Computed values

With r2SCAN, we obtain for intermetallic Sc2NiSn in No. 11 a R at λ = 450 nm of 45 %, a R at λ = 550 nm of 47 %, a R at λ = 633 nm of 52 % and a R at λ = 650 nm of 53 %.
With r2SCAN, we obtain for barium tungsten phosphide (BaW2P2) in No. 139 a R at λ = 450 nm of 47 %, a R at λ = 550 nm of 44 %, a R at λ = 633 nm of 43 % and a R at λ = 650 nm of 44 %.